DFT results

r²SCAN run on AlOSc₂Y (P4/mmm, No. 123) finished: C_abs/V of a small sphere in water (400–700 nm) = 18 μm²/μm³, C_abs/V of a small sphere in water (700–1350 nm) = 4.2 μm²/μm³